Simulation summary

According to r2SCAN meta-GGA, Sr₂FeTaO₆ (strontium iron tantalum oxide) [#123] (remark: doubtful: the k-mesh, or the interpolation on it, may be too coarse) has a highest spin magnetic moment among all atomic sites of 3.995 μB.
According to MS2, BaLaFeNbO6 [I-4] has a highest spin magnetic moment among all atomic sites of 0.078 μB.
At the AM05 level, CsTmS₂ (cesium thulium sulfide) [#166] (+2% (0001) biaxial strain) shows a highest spin magnetic moment among all atomic sites of 1.621 μB.
According to HSE06 hybrid DFT, Na2AuCoO4 [Pm] (at 2 GPa) has a highest spin magnetic moment among all atomic sites of 1.779 μB.